First-principles data

Task: estimate the r2SCAN result for In3AlNAs3 [Cm] (remark: without LO-TO splitting).
Answer: highest zone-center phonon 606 cm-1

Task: estimate the r2SCAN+SOC result for scandium platinum fluoride (ScPtF6) [P-1].
Answer: density of states within about 0.2 eV of the Fermi level 0.545 states/eV per atom